| compound | space group | theory | bulk modulus [GPa] |
|---|---|---|---|
| Sc2GeSiO7 | Cm, monoclinic | DFT (PBEsol) | 148 |
| B2 RhAl | - | MACE-MPA-0 (machine-learned potential) | 204 |
| Bi5Sb3 | R3m | DFT-LDA | 45 |
| Sr2SnNbO6 | P4/mmm, tetragonal | SevenNet-l3i5 (machine-learned potential) | 148 |